Computed values

- alpha-quartz SiO2 [P3221], B on Si's site next to C on O's site, charge 0, spin 1/2, about C1 symmetry, nucleus: O with 1 B at 1.36 Å and 1 Si at 1.62 Å, 2.55 Å from the atom with the most spin: DD-PBE0 on HSE06 geometries isotropic part of the ¹⁷O hyperfine tensor -9.21 MHz, ¹⁷O axial hyperfine parameter b with A∥ = a + 2b -3.30 MHz, e²qQ/h for ¹⁷O -5.44 MHz, net unpaired spin inside the atomic Voronoi polyhedron 0.018 electrons